Computed values

formula, system, method, remark, surface stress σs perpendicular to the 5.06 Å cell vector (negative if compressive) [N/m], absolute in-plane shear surface stress parallel to the 5.06 Å cell edge [N/m]
Pca2_1 Hf0.5Zr0.5O2 (010) slab in vacuum (6 cation layers), "pristine surfaces, 1×2 lateral cell, c-axis polarization, Hf and Zr occupying alternate cation planes", r²SCAN+rVV10, not checked against measurements; it may have no barrier to the lower form; only metastable, 2.37, 0.21